Calculated properties

| Compound | Symmetry | Case | Method | Remark | Result |
|---|---|---|---|---|---|
| alpha-Al2O3 | #167 | Al vacancy neighboring a C substitutional on Al (VAl–CAl), in its lowest form at each charge | HSEsol | the spin is unsure; not checked against measurements | (0/−1) thermodynamic transition level above the valence band edge 1.35 eV; pressure coefficient of ε(0/-1) − E_V 2 meV/GPa; linear pressure coefficient of E_CBM − ε(0/-1) 48 meV/GPa |
| amorphous In-Ga-Zn oxide (In:Ga:Zn = 10:1:1) | - | O atom (bonded to 3 In and 1 Zn; 2.93 Å from the defect) at an O vacancy (charge 0; the missing O was bonded to 4 In; nearest metals In at 1.4 Å, In at 2.1 Å, In at 2.2 Å, In at 2.5 Å and In at 3.8 Å) | HSE06 on r²SCAN geometries | such values missed their lab check; a learned potential made the glass; it may ionize in a larger cell | ¹⁷O quadrupolar coupling constant C_Q 2.34 MHz |
| C | Fd-3m | Se on C's site, charge +1, 1 unpaired electron, no free-carrier scattering | r²SCAN + T-matrix and Boltzmann transport | this method missed its lab check on dopants that give free carriers; leaves out scattering by the defect's spin or reorientation | lattice heat conductivity for 1 × 10¹⁷ defects per cubic centimetre at 300 K 2300 W/(m·K); κ_L at 300 K with 1 × 10¹⁸ defects/cm³ 2040 W/(m·K); phonon contribution to the thermal conductivity at 300 K with 1 × 10¹⁹ defects per cm³ 1210 W/(m·K); κ_ph (T = 300 K, N_def = 1 × 10²⁰ cm⁻³) 376 W/(m·K) |
| adsorbate-free rutile-type TiO2(110) | - | ligand transfer O* + Htfac → O-H* + tfac* (tfac = trifluoroacetylacetonate), which hands tfac to a top Ti atom (originally bonded to 5 O), 1.15 nm² cell | rev-vdW-DF2//r²SCAN+rVV10 | not checked against measurements; sensitive to the slab's thickness; the barrier may be largely the molecule's release from another site | intrinsic barrier from the adsorbed state 0.24 eV; transition-state energy relative to the separated reactants -0.93 eV; reverse activation barrier, E_a,rev 0.83 eV; largest cumulative energy rise between any state and a later one on the reaction pathway 0.24 eV |
| hafnon (HfSiO4) | - | Co substitutional on Hf (CoHf), charge 0, spin 5/2, about Cs symmetry, nucleus: O with 1 Si at 1.62 Å, 1 Co at 2.10 Å and 1 Hf at 2.10 Å, 2.1 Å from the atom with the most spin, mean of 2 alike | PBEsol on HSE06 geometries | - | ¹⁷O isotropic hyperfine coupling constant -9.87 MHz; ¹⁷O dipolar hyperfine coupling T (A∥ = a_iso + 2T) -5.44 MHz; nuclear quadrupole coupling constant of ¹⁷O 3.47 MHz; local spin population from Voronoi analysis 0.175 electrons |
| clean TiN(100) | - | etch step O2(g) → 2 O (each on 1 Ti) (O2 breaking its O-O bond), 1.16 nm² cell | RPBE//r²SCAN+rVV10 | not checked against measurements | reactant adsorption energy before reaction (negative means binding) -2.41 eV; reaction energy from the separated reactants to the product -5.39 eV |
| the reaction Rh(EtCp)(CO)2* → Rh(CO)2* + (EtCp)* on Rh(111) precovered with 7.6 CO per nm² | - | 1.57 nm² cell | RPBE//rev-vdW-DF2 | any barrier to entering the layer is left out; only an estimate, as no saddle converged | transition-state energy referenced to the vapor-phase reactant 1.85 eV |
| amorphous In-Ga-Zn-O (In:Ga:Zn = 1:1:4) | - | Zn atom (bonded to 4 O; 3.26 Å from the defect) at an O vacancy holding one H (charge +1; as H on metal; the missing O was bonded to 2 In and 2 Zn; nearest metals In at 1.9 Å, Zn at 2.0 Å, Zn at 2.2 Å, In at 3.0 Å and Ga at 3.0 Å) | r²SCAN | not checked against measurements; a learned potential made the glass; without the cell's charged background, about 0.2 eV higher per unit of positive charge; with the core hole its sign may differ | initial-state contribution to the Zn 1s binding energy shift from the average over Zn atoms in the defect-free film 0.58 eV; initial-state Zn 1s core-level binding energy shift relative to the same atom in the defect-free structure 0.24 eV |
| single-layer WS2 | - | one impact of a neutral 25 eV Ar atom, incident along the normal, on a line that passes 0.49 Å from S at the top and 1.42 Å from W 1.6 Å below the top, slab at 0 K, at the moment of the greatest force on the projectile | r²SCAN molecular dynamics | one trajectory, not a mean | force experienced by the projectile 27.2 eV/Å; projectile–nearest S distance 1.63 angstrom; depth of the incident particle beneath the highest host atom (negative when above) -1.24 angstrom; projectile kinetic energy E_k 8.34 eV |
| NbN | #187 | O bound to the Nb vacancy | PBEsol on rescaled r²SCAN geometries | not checked against measurements | base-10 logarithm of the number of vacancies per host atom needed to bind half of the oxygen atoms at 100 °C -15.5; base-10 logarithm of the number of vacancies per host atom needed to bind half of the oxygen atoms at 400 °C -9.0; base-10 logarithm of the number of vacancies per host atom needed to bind half of the oxygen atoms at 800 °C -6.0 |
| amorphous In-Ga oxide (In:Ga = 1:5) | - | O atom (bonded to 1 In and 2 Ga at 1.84 to 2.16 Å), defect-free, quenched sample 5 | LAK on r²SCAN geometries | such values missed their lab check; a learned potential made the glass | ¹⁷O quadrupolar coupling constant C_Q 5.95 MHz |
| As≡Si3 in place of •C≡Si3 near the {0001} 4H-SiC–SiO2 interface | - | 0.9 Å into the 4H-SiC from interface 2, the C face, (000-1), of 4H-SiC against SiO2 | HSE | one site in one model | net spin magnetic moment in charge state 0 0.00 μ_B; length of the shortest bond formed by the As atom, with Si, charge state 0 2.259 angstrom; IAO-based partial atomic charge on As at total charge 0 -0.20 e |
| monoclinic HfO2 | - | Y substitutional on Hf neighboring a Lu substitutional on Hf (YHf–LuHf), charge -1, spin 1/2, about C1 symmetry, nucleus: O with 2 Hf at 2.00 to 2.09 Å and 1 Lu at 2.16 Å, 2.78 Å from the atom with the most spin | PBEsol on HSE06 geometries | this charge is never the stable one | ¹⁷O isotropic hyperfine coupling constant -6.82 MHz; ¹⁷O dipolar hyperfine coupling T (A∥ = a_iso + 2T) -10.1 MHz; nuclear quadrupole coupling constant of ¹⁷O 1.28 MHz; local spin population from Voronoi analysis 0.064 electrons |
| Ta5N6 | P63/mcm | interstitial Ga | RPBE on r²SCAN geometries | not checked against measurements | Ga defect formation energy (reference: elemental bulk Ga) 3.45 eV |
| unsupported 6-cation-layer ZrO2 (001) slab cleaved from the monoclinic P21/c phase | - | 2×1 cell, bare, doped with 2 Sc for Zr and 1 O vacancy per 54 Å² cell, dopants in the outermost cation layer | PBEsol on r²SCAN+rVV10 geometries | the same calculation in r2SCAN+rVV10 missed its lab check; the doped film is only metastable with the dopants in the middle; includes a rearrangement of a face with the dopants in the middle | E_seg relative to the middle of the film (negative means favorable) -0.644 eV per Sc |
| Ti–O bond cleavage in Ti(OH)3-OTi(OH)3 (a cluster model of TiO2) by HF2⁻ in aqueous solution | - | 4 further explicit waters, etchant at 1 mol/L, a path on which the metal first binds the new group | PBE0-D3(BJ)/SMD//B3LYP-D4 | this method missed its lab check; the metal has fewer neighbors than in many solids, so may react far more easily than its film; the metal may hold too few waters; ωB97M-V's barriers on metals are below measured ones; forms with a further bridge, which can be much lower, were left out | ΔG‡(25 °C, largest rise from reactants or any earlier minimum) 48.4 kJ/mol; common logarithm of the transition-state theory (TST) rate per bond per second in 1 molar etchant at 25 °C 4.3 |
| adsorbed OH on clean RuO2(110) | - | coverage 0.85 per nm², intact | vdW-DF2 | the same calculation in r2SCAN+rVV10 missed its lab check | adsorption energy (negative if bound) -2.70 eV |
| gaseous Pt(CO)3(py)⁺ | - | doublet, cation of: tricarbonyl(pyridine)platinum | ωB97X-D3(BJ) | - | zero-point vibrational energy 3.135 eV |
| α-cristobalite SiO2(101) with a single-silanol surface concentration of 4.9 × 10¹⁴ cm⁻² | - | reaction O-Zr(NEtMe)3* + H2 → O-ZrH(NEtMe)2* + HNEtMe (co-reactant's ligand exchange; following O-H* + Zr(NEtMe)4 → O-Zr(NEtMe)3* + HNEtMe; the grafted Zr is bonded to one O and one OH of the surface), 1.63 nm² cell | HSE06-D3(BJ)//r²SCAN+rVV10 | r2SCAN+rVV10 missed its lab check on barriers; a barrierless path may exist | barrier height ΔE‡ referenced to the adsorbed reactant state 1.01 eV; transition-state energy relative to the separated reactants 0.91 eV; reverse activation energy relative to the adsorbed products 0.68 eV; overall barrier for reaction and desorption, taken as the largest uphill energy difference from any earlier to any later state 1.29 eV |
| bare Cu2O(111) | - | surface Cu atom (bonded to O, and to Cl of the adsorbate; 0.7 Å below the adsorbate-free surface's top heavy atom; Cu-O 1.88 Å, Cu-adsorbate Cl 2.23 Å) beside reacted Si(nPr)Cl3 (split into C3H7Cl2Si (on Cu and O) and Cl (on Cu)), coverage 0.81 per nm² | HSE06 ΔSCF on r²SCAN+rVV10 geometries | its lab check passed, but had no case like this; another termination may be more stable; the surface is metastable, as it has a lower form; includes a rearrangement of the slab; its calibration, in a metal, may not carry over; other products may be lower; less sure for a transition metal in a compound | Cu 2p3/2 binding energy (referenced to the vacuum level of the adsorbate-free surface, calibrated to one measured line) 937.92 eV |
| amorphous In-Ga-Zn-O (In:Ga:Zn = 5:1:6) | - | Zn atom (neighbours O at 1.91, 1.95 and 2.00 Å; H at 1.71 Å; nearest metal Ga at 2.82 Å; 1.71 Å from the defect) at an O vacancy holding one H (charge -1; as H on metal; the missing O was bonded to 2 In and 2 Zn; nearest metals Zn at 1.8 Å, In at 1.9 Å, In at 1.9 Å, Zn at 2.5 Å and Zn at 3.1 Å) | HSE06 ΔSCF on r²SCAN geometries | not checked against measurements; a learned potential made the glass; the structure isn't a minimum in HSE06; metals trap two of the electrons, and in HSE06 such forms are almost never as stable as charge +1; without the cell's charged background, about 0.2 eV higher per unit of positive charge | Zn 2p binding energy relative to the average for zinc in the defect-free film 0.48 eV |
| Si(100)-(2×1), with one H on each dimer atom, then modified (H replaced by I: 6.8 per nm²) | - | recoil ejection of SiI from the surface, kick along the outward normal to the group SiI as a whole, which has 3 Si-Si bonds to the surface and whose Si lies 2.45 Å below the highest atom, 1.18 nm² cell at 0 K, one trajectory after a recoil of 27.43 eV, the departing fragment being the kicked atoms with any ligands that hung on them, less any that have broken away | r²SCAN molecular dynamics | - | sphere-projected magnetic moment of the leaving fragment at 67.3 fs 0.16 μ_B; sphere-projected magnetic moment of the leaving fragment at 77.73 fs 0.11 μ_B; sphere-projected magnetic moment of the leaving fragment at 88.36 fs 0.08 μ_B; sphere-projected magnetic moment of the leaving fragment at 134.21 fs 0.50 μ_B; sphere-projected magnetic moment of the leaving fragment at 147.35 fs 0.51 μ_B |
| the transition state of the gas-phase oxidative addition RhCl(PF3) + CH3OH → RhH(CH3O)Cl(PF3) | - | triplet path | ωB97X-D3(BJ) | - | unsigned imaginary frequency ν_i 1191 cm⁻¹; total Hirshfeld charge of the reactant 1 fragment 0.06 e; fragment spin population of reactant 1 1.62 |
| a single Ru adatom at a B step (with a triangular microfacet) of Os(0001) | - | - | transition-state theory on r²SCAN+rVV10 | this method missed its lab check on barriers; functionals disagree on its spin | terrace diffusion hop rate per path at 25 °C 8100 s⁻¹; terrace diffusion hop rate per path at 100 °C 430000 s⁻¹; terrace diffusion hop rate per path at 250 °C 4e+07 s⁻¹; terrace diffusion hop rate per path at 400 °C 5e+08 s⁻¹ |